* SrRuP (P4/nmm, No. 129): GAM E_form -0.66 eV atom⁻¹
* BaPdP2 (Cmcm, No. 63): DFT-r2SCAN density of electronic states g(E) within roughly 0.2 eV on either side of the Fermi level 0.335 states/eV per atom
* Sc3VRu4 (P4/mmm, No. 123): optB86b-vdW density of electronic states g(E) within roughly 0.2 eV on either side of the Fermi level 0.501 states/eV per atom
* Sn4SSe2Te (R3m), on the lattice of Ge4SSe2Te: DFT-HSE06 calculated band gap 0.00 eV
* GePtS3Se (C2/m, No. 12): DFT-PBEsol min. optical phonon freq. at Γ (imag. as negative) 82.91 cm-1
* InLaTe2 (R3m, No. 160): DFT-r2SCAN electron band mass 0.67 m_0
* Mg4RhCu (I422, No. 97), under +6.75% shear between [110] and [001]: DFT-PBEsol min. optical phonon freq. at Γ (imag. as negative) 104.1 cm-1
* Pb2Hg2Se3Te (P3m1): SevenNet-l3i5 (machine-learned potential) (remark: without LO-TO splitting) highest Γ-point phonon frequency 143 cm-1
* Pt4NbV3 (I4/mmm, No. 139): SevenNet-0 (machine-learned potential) single-crystal elastic constant C44 98.20 GPa, Poisson's ratio νH in the Hill approximation 0.417, speed of sound (longitudinal, polycrystalline) 4.675 km/s, S-wave velocity of the polycrystalline material 1.764 km/s, Debye temperature from elastic constants 241.1 K
* Cd4ZnSeTe4 (I-4m2), -1.5% biaxial strain in the (001) plane: DFT-PBEsol E(ε) − E(0) 2.066 meV atom⁻¹, avg. in-plane stress (+ = tension) -0.707 GPa
* Mg2YAu2 (I4/mmm, No. 139): DFT-PBEsol E_form -0.62 eV atom⁻¹
* ordered Cs2Se0.5Te0.5 (R-3m, No. 166): DFT-r2SCAN E_form -1.26 eV atom⁻¹
* Zr3Ga (Pmmn, No. 59): DFT-HSE06 E_form -0.31 eV atom⁻¹
* MnHfF6 (R-3, No. 148), at the lattice parameters of MnTiF6: PBEsol+DMFT largest screened d-shell local moment in the paramagnetic phase 4.908 Bohr magnetons, largest instantaneous d-shell magnetic moment 4.918 Bohr magnetons
* As2OSeS (P1, No. 1), (010)-plane biaxial strain: -2.4%, cell clamped out of plane: rVV10 (remark: without LO-TO splitting) highest Γ-point phonon frequency 659 cm-1
* Nb3B4 (Immm): DFT-PBEsol (remark: without LO-TO splitting) highest Γ-point phonon frequency 760 cm-1